Simulation summary

niobium diselenide (NbSe₂), 2D sheet by LDA → softest optical mode frequency at q = 0 (negative if unstable) 131.6 1/cm
hexagonal S1 Se1 Zn2 (P6₃mc), +3% isotropic strain within the (0001) plane by PET-OMat-S (machine-learned potential) → softest optical mode frequency at q = 0 (negative if unstable) 46.06 1/cm
FeNi3B4 (Pm) by PET-OMat-S (machine-learned potential) → softest optical mode frequency at q = 0 (negative if unstable) 182.6 1/cm
tetragonal Bi1 I1 O2 Th2 (P4mm) by r2SCAN (remark: doubtful: it relaxed to a cell whose proportions differ from the given one's by over 8%) → softest optical mode frequency at q = 0 (negative if unstable) 53.13 1/cm
trigonal Bi1 Mg3 Sb1 (P3m1), +1.6% biaxial strain in (0001), no Poisson relaxation by MACE-MPA-0 (machine-learned potential) → softest optical mode frequency at q = 0 (negative if unstable) 52.94 1/cm
cubic carbon (C) (Fd3̄m), -0.5% isotropic strain within the (001) plane by r2SCAN → softest optical mode frequency at q = 0 (negative if unstable) 1332 1/cm, ⟨ε∞⟩ 5.764, static refractive index n(0) averaged over directions 2.401, birefringence Δn (ne − no) 0.014; vs measured: unstrained C (diamond, Fd-3m): electronic permittivity 5.66 (square of optical refractive index), refractive index 2.42 (average index); unstrained C (graphite, P63/mmc): size of the birefringence 0.5 (single crystal)
tetragonal Bi1 Ho1 Pt1 (P4₂/mmc) by SevenNet-0 (machine-learned potential) → softest optical mode frequency at q = 0 (negative if unstable) 53.74 1/cm
trigonal Ga1 In1 N2 (P3m1) by LDA → softest optical mode frequency at q = 0 (negative if unstable) 66.03 1/cm
hexagonal Mo1 Nb1 S4 (P6̄m2) by r2SCAN+D3(BJ)-ATM → softest optical mode frequency at q = 0 (negative if unstable) 26.10 1/cm
cubic Ag1 Li2 Pd1 (Fm3̄m) by PET-MAD-S 1.6 (machine-learned potential) → softest optical mode frequency at q = 0 (negative if unstable) 115.5 1/cm
RuNi3Si8 (R-3m) by MACE-MPA-0 (machine-learned potential) → softest optical mode frequency at q = 0 (negative if unstable) 59.01 1/cm
lonsdaleite silicon, +3.6% biaxial strain in (0001), no Poisson relaxation by SevenNet-0 (machine-learned potential) → softest optical mode frequency at q = 0 (negative if unstable) 138.2 1/cm
cubic Br1 Na1 O6 Sr2 (Fm3̄m) by MACE-MPA-0 (machine-learned potential) → softest optical mode frequency at q = 0 (negative if unstable) -85.86 1/cm
monoclinic Al1 Au3 Ge1 La1 (P2/m) by PET-OMat-S (machine-learned potential) → softest optical mode frequency at q = 0 (negative if unstable) -28.55 1/cm
hexagonal Ga2 S1 Se1 (P6₃mc), +1.5% isotropic strain within the (0001) plane by PBE+D3(BJ) → softest optical mode frequency at q = 0 (negative if unstable) 23.23 1/cm
monoclinic Pb1 Sn1 Zn2 (Pm) by MACE-MPA-0 (machine-learned potential) (remark: doubtful) → softest optical mode frequency at q = 0 (negative if unstable) 37.41 1/cm
delta′-NbN (P63/mmc), +1% biaxial strain in the (0001) plane, other dimensions held by PBEsol → softest optical mode frequency at q = 0 (negative if unstable) 164.9 1/cm
In2SeS (P-3m1) by PET-MAD-S 1.6+D3(BJ) (machine-learned potential) → softest optical mode frequency at q = 0 (negative if unstable) 20.44 1/cm
Ti3C2Ge (P63/mmc), +1.5% biaxial strain in the (0001) plane, other dimensions held by MACE-MPA-0 (machine-learned potential) → softest optical mode frequency at q = 0 (negative if unstable) 73.48 1/cm
MgHgBi (F-43m) by SevenNet-0 (machine-learned potential) → softest optical mode frequency at q = 0 (negative if unstable) 74.20 1/cm
Ge7Si (P3m1), -1.5% uniaxial strain along [11-20] by Tersoff (force field) → softest optical mode frequency at q = 0 (negative if unstable) 74.73 1/cm
rhombohedral Ba1 I1 P1 Sr1 (R3m) by PBE → softest optical mode frequency at q = 0 (negative if unstable) 53.35 1/cm
tetragonal Br1 Cl2 Cs1 Pb1 (P4/mmm), ε = -3% along [100], all other strain components zero by PBEsol → softest optical mode frequency at q = 0 (negative if unstable) -57.52 1/cm
hexagonal molybdenum mononitride (MoN) (P6₃/mmc), -2.4% isotropic strain within the (0001) plane by PET-OMAD-S (machine-learned potential) → softest optical mode frequency at q = 0 (negative if unstable) 125.7 1/cm
ZrTe2 (P-3m1), +2.25% biaxial strain in the (0001) plane by PBE+D3(BJ) → softest optical mode frequency at q = 0 (negative if unstable) 101.1 1/cm
monoclinic Ge1 Pt2 Si1 (P2₁/c) by MACE-MPA-0 (machine-learned potential) → softest optical mode frequency at q = 0 (negative if unstable) 35.29 1/cm
orthorhombic Ag2 Mg1 (Immm), under uniaxial strain of -2.25% in the [001] direction by r2SCAN → softest optical mode frequency at q = 0 (negative if unstable) 102.4 1/cm
SnGeSe2, sheet, +2% biaxial strain in its plane by PBEsol → softest optical mode frequency at q = 0 (negative if unstable) 57.92 1/cm
elpasolite cesium sodium yttrium fluoride by PBEsol → softest optical mode frequency at q = 0 (negative if unstable) 65.24 1/cm, ⟨ε∞⟩ 2.339, static refractive index n(0) averaged over directions 1.529, birefringence Δn (ne − no) 0.000
trigonal Al1 As1 Ga1 P1 (P3m1) by PBEsol → softest optical mode frequency at q = 0 (negative if unstable) 50.21 1/cm
monoclinic indium monoselenide (C2/m), +2.4% isotropic strain within the (001) plane by PBE+D3(BJ) → softest optical mode frequency at q = 0 (negative if unstable) 43.50 1/cm
orthorhombic Hg1 Pb3 S1 Te3 (Pmm2) by LDA → softest optical mode frequency at q = 0 (negative if unstable) 24.44 1/cm